DFT results

Task: estimate the B2GP-PLYP-D3(BJ)//ωB97X-D3(BJ) result for the dissociative (e,2e) ionization of gas-phase Mg(NCO)2 to NCO⁺ and neutral Mg(NCO) (remark: not checked against measurements).
Answer: thermochemical threshold energy at 0 K 16.53 eV

Q: What does PBE0-D3(BJ)//ωB97X-D3(BJ) give for the dissociative (e,2e) ionization of gas-phase Ir(SiH3)(CO)2 to CO⁺ and neutral Ir(SiH3)(CO) (remark: not checked against measurements)?
A: The thermochemical threshold energy at 0 K is 16.15 eV.